Computed values

DFT (LDA) predicts that Rh (rhodium) (+2% uniaxial strain along [110]) has a N(E) within ~0.2 eV of EF of 1.358 states/eV per atom and a mean Fermi velocity ⟨vF⟩ of 5.922 10⁵ m/s.

DFT-PBEsol gives MgZn3Se3Te [P3m1] a cell volume per atom of 24.7 Å³/atom.

PET-OMAD-S (machine-learned potential) predicts that cubic IrNb3 [Pm-3n] (-1% uniaxial strain along [111]) has an E_strained − E_unstrained of 0.929 meV atom⁻¹ and a tension-positive uniaxial stress of -1.851 GPa.

PBEsol+SOC predicts that hexagonal Pd3V [P63/mmc] has a N(E) within ~0.2 eV of EF of 0.849 states/eV per atom, a maximum atom-resolved spin moment of 0.975 μ_B and a highest atom-resolved orbital moment mL in absolute value of 0.005 μ_B.